Computed values

* LiGeBO4 (space group #82), nitrogen-for-oxygen substitution (NO): r²SCAN with HSE06 band edges full width at half maximum of the emission band at 300 K for hole capture at charge -1 0.81 eV
* barium magnesium phosphide BaMg2P2 (space group #164), (10-10) face, top layer half a plane of Ba, then MgP: r²SCAN+rVV10 theoretical surface gap 1.45 eV
* SrMgSbF (space group #129), interstitial hydrogen atom (H_i), in the growth that favours it most: r²SCAN with HSE06 band edges formation energy (charge +1, Fermi level at VBM) 1.15 eV, formation energy (charge -1, Fermi level at VBM) 2.38 eV
* lanthanum copper tin selenide La3CuSnSe7 (space group #173), copper antisite on the lanthanum site (CuLa), in the growth that favours it most: r²SCAN+rVV10 with HSE06 band edges (remark: further charges may be stable) defect formation energy with EF halfway between the VBM and CBM 1.29 eV
* hexagonal perovskite Ba5Ta4O15, fluorine-for-oxygen substitution (FO), site 6i at 0.16 0.84 0.39: r²SCAN with HSE06 band edges (remark: further charges may be stable) no. of unpaired electrons for defect charge +1 0.00, no. of unpaired electrons for defect charge 0 1
* calcium iron gallium oxide CaFeGaO4 (space group #63), (010) face, top layer half a plane of O, then FeGa, from the bulk band edges: r²SCAN+U E_vac − E_VBM 8.01 eV
* lanthanum magnesium zinc telluride La2MgZnTe5 (space group #36), tellurium vacancy (VTe), site 4a at 0 0.29 0.02: r²SCAN+rVV10 with HSE06 band edges (remark: further charges may be stable) (+2/+1) thermodynamic transition level above the valence band edge 1.03 eV, (+2/+1) thermodynamic transition level below the conduction band edge 0.34 eV, (+1/0) thermodynamic transition level above the valence band edge 1.32 eV, (+1/0) thermodynamic transition level below the conduction band edge 0.05 eV
* Sc2Si9B36C (110) surface (space group #8), top layer B, then SiB2 and, on the other side, top layer Sc, then SiB: r2SCAN average surface energy of the two slab faces 2.47 J/m2, average tensile surface stress (τ11 + τ22)/2 1.0 N/m
* tristrontium tungstate (space group #148), native oxygen interstitial (O_i): r²SCAN with HSE06 band edges full width at half maximum of the emission band at 300 K for hole capture at charge -2 0.60 eV
* bixbyite indium sesquioxide (space group #206), fluorine–hafnium complex (FO–HfIn): HSE06 (remark: shallow levels aren't counted) stable charge state for all Fermi levels in the gap 2 e
* MnFe4B2P (101) surface (space group #140), top layer Fe, then B: r2SCAN workfunction 4.27 eV
* CrB-type VB (space group Cmcm), neutral V vacancy, V-rich: r2SCAN unrelaxed defect formation energy 5.00 eV, change in total magnetic moment 0.0 μ_B
* intermetallic Dy5Tl3 (10-10) surface (space group #193), top layer DyTl, then Dy: r2SCAN workfunction 3.57 eV
* intermetallic ZrNiBi (space group #63): r²SCAN+rVV10 theoretical band gap 0.00 eV
* Zn3Te2Se (space group Cc), Se on Zn's site, site 4a at 0.03 0.42 0.02: r²SCAN+rVV10 with HSE06 band edges (remark: further charges may be stable) full width at half maximum of the emission band at 300 K for hole capture at charge -2 0.39 eV
* Tl2TiTeO6 (space group #146): r²SCAN+rVV10 layer height h from lowest to highest nucleus 5.23 Å, single-layer strain on separation from the parent crystal -0.4 %, interlayer distance in the bulk crystal 7.01 Å, distance of closest approach between atoms of different layers 3.52 Å
* strontium lanthanum gallate (space group #107), lanthanum vacancy (VLa): r²SCAN with HSE06 band edges emission bandwidth at 300 K for electron capture by a center of charge -2 0.65 eV
* Lu(SeO3)F (space group #11), hafnium-for-lutetium substitution (HfLu): r²SCAN with HSE06 band edges 0–0 transition energy for hole capture starting from charge state 0 3.62 eV, lattice relaxation energy for hole capture by the 0 charge state 2.16 eV, average phonon energy ⟨ħω⟩ for hole trapping at a defect of charge 0 43 meV, lower bound on the Huang–Rhys factor S for hole capture in charge state 0 50.4, classical hole capture barrier from the configuration coordinate diagram (initial charge 0) 0.25 eV, peak emission energy Eem for hole capture at charge 0 (if radiative) 1.47 eV
* MgAl2SiN4 (space group #121), magnesium antisite on the aluminum site (MgAl): r²SCAN with HSE06 band edges (remark: further charges may be stable) (0/-1) thermodynamic transition level above the valence band edge 1.14 eV, (0/-1) thermodynamic transition level below the conduction band edge 3.34 eV
* mercury cadmium telluride HgCdTe2 (space group #115), lithium-for-cadmium substitution (LiCd): HSE06 (0/-1) thermodynamic transition level above the valence band edge 0.02 eV, (0/-1) thermodynamic transition level below the conduction band edge 0.70 eV
* Cs2Al2As2O7 (010) surface (space group #44), top layer AlO, then As, from the bulk band edges: HSE06 E_vac − E_CBM 2.02 eV
* InICl2 (space group #2): HSE06 theoretical band gap energy Eg of the free-standing monolayer 3.95 eV
* Ca5O4(OH)2 (space group P-3m1): r²SCAN+rVV10 O–H nearest-neighbor distance 0.96 Å, Ca–O nearest-neighbor distance 2.31 Å
* 2H-tungsten(IV) telluride (space group #194), thulium-for-tungsten substitution (TmW): r²SCAN+rVV10 with HSE06 band edges (remark: further charges may be stable) emission bandwidth at 300 K for electron capture by a center of charge 0 0.17 eV